Computed values

formula; system; functional; remark; ΔBE(N 1s) vs. gas-phase NH3 (reference N bonded to 3 H) [eV]
(0001)-oriented β-Si3N4 with surface concentrations of 6.0 × 10¹⁴ NH2/cm² and 6.0 × 10¹⁴ NH/cm²; "N atom (in C2H7AlN; bonded to 2 H and Al; accepting 3 H bonds from N) of the adsorbed product of the step N-AlEt2* + NH3 → N-AlEt(NH2)* + C2H6 (earlier: AlEt3 monomer binds at N-H and loses Et as C2H6), coverage = 0.67/nm2"; HSE06 ΔSCF on r2SCAN+rVV10 geometries; "not checked against measurements; the product may have lower forms"; -3.82